Calculated properties

| formula | system | functional | remark | result |
|---|---|---|---|---|
| glassy HfAl2O5 | reaction Hf-O + H2 → Hf-H + H-O of one molecule with one Hf-O bond, for one 2.09 Å bond chosen for a low-energy transition state, attacked Hf bonded to 6 O, leaving O bonded to 2 Al and 1 Hf at 99° and 111° to that bond | transition-state theory on r²SCAN+rVV10 | not checked against measurements; a learned potential made the glass; other bonds change too; may be several orders of magnitude too high; the search is unsure in glasses with a metal; includes the molecule's move from another atom, where it may react more easily; rough, as the saddle's unstable mode wasn't resolved; the attacked bond doesn't fully break; no tunnelling or back reaction | decadic logarithm of the rate coefficient in s⁻¹ for a molecule in the site neighbouring the bond at 25 °C 3.2 |
| cyclo[CH2CH2CHCHCH] adsorbed on Al/Ru-terminated RuAl(110) | - | rev-vdW-DF2 | - | q_Bader(ads) -0.39 e; work function change upon adsorption at one adsorbate per 1.01 nm² -0.69 eV; highest unscaled harmonic adsorbate frequency ω_max 3062 cm-1 |
| orthorhombic Hf0.5Zr0.5O2(100) on amorphous SiO2 | Si atom (bonded to 4 O at 1.56 to 1.69 Å; 2.9 Å from the defect's centre; 1.0 Å into the amorphous SiO2 from the interface) at an O vacancy with added Cl (charge +1; 0.1 Å into the amorphous SiO2 from the interface) in a stack | PBEsol ΔSCF on HSE06 geometries | atoms' shifts narrowly missed their lab check; one small model of the interface; the alloy is an ordered stand-in; the frozen core made Si's shifts 12% too large in test molecules | ΔEB(Si 2p) referenced to the average line position inside the a-SiO2 layer without the defect 0.31 eV; Si 2p core-level shift in the initial-state approximation, relative to the average for atoms inside the amorphous SiO2 in the absence of the defect 0.78 eV; Si 2p binding energy shift arising from final-state effects, relative to the average line inside the amorphous SiO2 in the absence of the defect -0.47 eV |
| O-deficient site (V_O) with 2 H added, close to the a-La2O3/a-SiO2 interface | depth in a-SiO2 = 1.6 Å, relative to interface 1 | r²SCAN | one site in one model; the defect moves or rebonds away from this site; the passivant doesn't stay bonded at the defect; an unsure charge correction; its depth differs with its charge; not checked against measurements | Eb (positive = bound) vs. 2 isolated interstitial H atoms 3.5 Å into a-SiO2, EF at the VBM of a-La2O3 1.46 eV |
| (0001) face of beta-Si3N4 with surface densities of 6.0 nm⁻² F and 6.0 nm⁻² NH | C atom (bonded to 3 H and C; 2.6 Å above the adsorbate-free surface's top heavy atom; one of 2 alike) of intact adsorbed AlEt3, adsorbed at an areal density of 0.67/nm² | PBEsol ΔSCF on r²SCAN+rVV10 geometries | its lab check passed, but had no case like this; at best metastable, as a reacted form is lower | C 1s core ionization energy (relative to the vacuum level of the surface with no adsorbate, calibrated using one experimental peak) 289.18 eV |
| a shorted capacitor of polar (Pca21) ZrO2 (001) between Si-ended WSi2(001) electrodes | 8 cation planes thick, tetragonal WSi2 strained to fit the film, abrupt single-domain model, polarization counted from cubic fluorite, polarized from bottom to top, with one O moved from the film's outermost layer into the electrode at the top interface, one per 53 Å², neutral cell, planes counted from the interface that the polarization points away from | r²SCAN+rVV10 | not checked against measurements | layer-projected DOS at the Fermi energy, cation layer 7 0.0044 per eV per cation; layer-projected DOS at the Fermi energy, cation layer 8 0.057 per eV per cation |
| Al(CH3)I2 + HI → AlI3 + CH4 (gas-phase protonolysis) | - | ωB97X-D3(BJ) | - | ΔS of reaction at 1 bar and 298 K -32.8 J/(mol K); ΔZPE_rxn 12.3 kJ/mol |
| 4H-carborundum | F atom occupying a C lattice site paired with a vanadium atom occupying a Si lattice site, 4H polytype, charge -1, spin 3/2, on the hexagonal site of Si and the quasi-cubic site of C, about Cs symmetry, nucleus: V with 1 F at 1.97 Å and 3 C at 2.04 to 2.13 Å, part of the defect and with the most spin | PBEsol on HSE06 geometries | not checked against measurements | ⁵¹V nuclear quadrupole coupling constant (NQCC) 6.70 MHz |
| amorphous In-Ga-O with In:Ga = 3:1 | O atom (bonded to 2 In and 2 Ga; 3.59 Å from the defect) at an O vacancy holding two H (charge +2; as one H on metal and a hydroxyl; the missing O was bonded to 2 In and 2 Ga; nearest metals Ga at 1.8 Å, In at 2.4 Å, Ga at 2.4 Å, In at 2.4 Å and Ga at 3.4 Å) | HSE06 on r²SCAN geometries | such values missed their lab check; a learned potential made the glass | ¹⁷O quadrupolar coupling constant C_Q -1.97 MHz |
| the third intermediate in the aqueous cleavage of the Si-O bond of SiF3-OZr(OH)3 (a cluster model of a silicate of Zr) by HF | 3 further explicit waters, etchant at 1 mol/L, associative path; at this point: adduct | B3LYP-D4/C-PCM | - | length of the Si–O bond to the leaving group 1.794 Å |
| non-crystalline In–Ga–Zn oxide with [In]:[Ga]:[Zn] = 2:1:3 | O atom (bonded to 2 In, 1 Ga and 1 Zn; 2.81 Å from the defect) at interstitial H (charge -1; as a hydroxyl; nearest metals Zn at 2.4 Å, Ga at 2.4 Å, Zn at 2.4 Å, Zn at 2.7 Å and Ga at 3.1 Å) | r²SCAN | such values missed their lab check; a learned potential made the glass; it may ionize in a larger cell; metals trap two of the electrons, and in HSE06 such forms are almost never as stable as charge +1 | ¹⁷O quadrupolar coupling constant C_Q 3.48 MHz; quadrupolar asymmetry 0.07 |
| gaseous RuF(CO) | name: carbonylfluororuthenium | binary-encounter-Bethe (BEB) theory on Hartree-Fock orbitals with an ωB97M-V threshold | not checked against measurements; its ionization threshold is unsure | electron-impact ionization rate constant (Maxwellian EEDF, Te = 2 eV) 1.7e-16 m³/s; electron-impact ionization rate constant (Maxwellian EEDF, Te = 3 eV) 1.3e-15 m³/s |
| non-crystalline In–Ga–Zn oxide with [In]:[Ga]:[Zn] = 2:3:1 | O atom (bonded to 1 In, 1 Ga and 1 Zn; 2.79 Å from the defect) at an O vacancy holding one H (charge +1; as H on metal; the missing O was bonded to 3 In; nearest metals In at 2.0 Å, In at 2.1 Å, In at 2.4 Å, Ga at 3.1 Å and Zn at 3.3 Å) | r²SCAN | such values missed their lab check; a learned potential made the glass | ¹⁷O quadrupolar coupling constant C_Q 5.30 MHz; quadrupolar asymmetry 0.41 |
| near-interface Si dangling bond with three O back-bonds at SiO2/Si-strained Si0.75Ge0.25(001) | 3.6 Å into the amorphous SiO2 from interface 2, total charge 0, reaction: Si• + NH3 → Si-NH2 + H | HSE06 | one path at one site in one model; the bonds that change differ from those named; the products have a lower arrangement; not checked against measurements | formation energy of the final state from the neutral dangling bond and gas-phase NH3 -0.05 eV |
| reaction Al(CH3CH(CH2)CH3)(iPr-amd)* → Al(iPr-amd)* + CH3CH(CH2)CH3* on Al/Cu-terminated η2-CuAl(001) (axes b < c < a) | iPr-amd: N,N'-diisopropylacetamidinate | r²SCAN+rVV10//rev-vdW-DF2 | the same calculation in rev-vdW-DF2 missed its lab check | barrier height from the adsorbed reactant to the transition state 0.93 eV |
| the reaction SiH2I2* → SiHI2* + H* on Ni/Si-terminated NiSi(111) precovered with 2.6 PF3 per nm² | 1.16 nm² cell | RPBE//rev-vdW-DF2 | it may split as it lands; the barrier may be too high, as the path starts above the reactants' lowest state; the layer rearranges into a higher form than its reference, and a lower one may exist; the reactant is unbound in this method, so this means little | barrier height from the adsorbed reactant to the transition state 1.10 eV |